At the r²SCAN level, KTl4F5 (space group I4/m) shows an in-plane electron effective mass m*_ab of 0.48 mₑ and an electron effective mass m_e* along the c direction of 1.3 mₑ. According to r2SCAN+U, Th2S3-type titanium(III) oxide has an electron effective mass m_e* along the c direction of 2.0 mₑ, an electron effective mass m_e* along the b direction of 3.3 mₑ and a m_e*[100] of 9.2 mₑ. At the r2SCAN+rVV10 level, monoclinic C2H8I2N4S2 (space group C2/c, no. 15) shows a CB effective mass m_e* at 5° from the a* direction of 2.9 mₑ, an electron effective mass m_e* along the b direction of 3.9 mₑ and an effective electron mass at 5° to the c direction of 31 mₑ. According to r2SCAN+U, trigonal RbCrW2O8 (space group P-3m1, no. 164) has an in-plane electron effective mass m*_ab of 2.2 mₑ. At the r²SCAN level, KCoIrSe3 (space group P21/m) shows an effective electron mass m*_e (∥ [101]) of 3.1 mₑ and an electron effective mass m_e* along the b direction of 23 mₑ. According to r²SCAN, trigonal SrIrIO6 (space group P312, no. 149) has an in-plane electron effective mass m*_ab of 1.7 mₑ and an electron effective mass m_e* along the c direction of 0.92 mₑ. According to r2SCAN+rVV10, triclinic C4H10N4O2 (space group P-1, no. 2) has an electron effective mass along an axis tilted 18 degrees from [1−10] of 0.73 mₑ, an electron effective mass along an axis tilted 8 degrees from [110] of 1.2 mₑ and an electron effective mass perpendicular to the ab plane of 9.2 mₑ. At the r2SCAN+U+rVV10 level, TlBiCo2Cl8 (space group R-3) shows an in-plane electron effective mass m*_ab of 7.7 mₑ. According to r2SCAN+rVV10, hexagonal K4Na2AsP (space group P-6m2, no. 187) has an in-plane electron effective mass m*_ab of 0.17 mₑ and an electron effective mass m_e* along the c direction of 0.19 mₑ. According to r²SCAN, trigonal CaPt(PO4)2 (space group P-3, no. 147) has an in-plane electron effective mass m*_ab of 8.7 mₑ and an electron effective mass m_e* along the c direction of 6.5 mₑ. According to r2SCAN+U, triclinic MnTa3(PO4)6 (space group P1, no. 1) has an effective electron mass m*_e (∥ [011]) of 3.1 mₑ, an electron effective mass along an axis tilted 11 degrees from [01−1] of 18 mₑ and a CB effective mass m_e* at 11° from the a* direction of 21 mₑ. At the r2SCAN+rVV10 level, Rb5LiSb2 (space group P63/mmc) shows an in-plane electron effective mass m*_ab of 0.21 mₑ and an electron effective mass m_e* along the c direction of 0.19 mₑ. At the r2SCAN+U level, trigonal LiMnScF6 (space group P-31c, no. 163) shows an in-plane electron effective mass m*_ab of 11 mₑ and an electron effective mass m_e* along the c direction of 24 mₑ. At the r2SCAN+U+rVV10 level, monoclinic KMoCl6 (space group C2/c, no. 15) shows a m_e*[100] of 1.4 mₑ and an electron effective mass m_e* along the b direction of 1.6 mₑ. At the r²SCAN level, orthorhombic CaZnF4 (space group Cmc2_1, no. 36) shows a m_e*[100] of 0.57 mₑ, an electron effective mass m_e* along the c direction of 0.58 mₑ and an electron effective mass m_e* along the b direction of 0.61 mₑ. At the r²SCAN level, orthorhombic NaLiZnF4 (space group Cmcm, no. 63) shows an electron effective mass m_e* along the c direction of 0.62 mₑ, an electron effective mass m_e* along the b direction of 0.65 mₑ and a m_e*[100] of 0.67 mₑ.